{"compound": "Ti(NH3)2(CH4)F4·H2O (001)", "space_group": "P1, triclinic", "method": "r2SCAN+rVV10", "surface energy [J m⁻²]": 0.14}
{"compound": "Sr3GeS2 (201)", "space_group": "C2/m, monoclinic", "method": "r2SCAN+rVV10", "remark": "may be polar", "surface energy [J m⁻²]": 0.79}
{"compound": "AgGaAl2", "space_group": "R-3m", "system": "(10-14) surface", "method": "r2SCAN+rVV10", "surface energy [J m⁻²]": 0.80}
{"compound": "TiGe2O6 (110)", "space_group": "P4_2/mnm, tetragonal", "method": "r2SCAN", "surface energy [J m⁻²]": 0.91}
{"compound": "Os8Al4Ge3Si6", "space_group": "C2/c", "system": "(001) surface", "method": "r2SCAN", "remark": "may be polar", "surface energy [J m⁻²]": 1.90}
{"compound": "PbSiF6 (1-10)", "space_group": "P-1, triclinic", "method": "r2SCAN+rVV10", "surface energy [J m⁻²]": 0.43}
{"compound": "WZn3N4 (100)", "space_group": "P-43m, cubic", "method": "r2SCAN", "surface energy [J m⁻²]": 1.83}
{"compound": "NbCa2O4 (101)", "space_group": "Pbam, orthorhombic", "method": "r2SCAN", "surface energy [J m⁻²]": 0.96}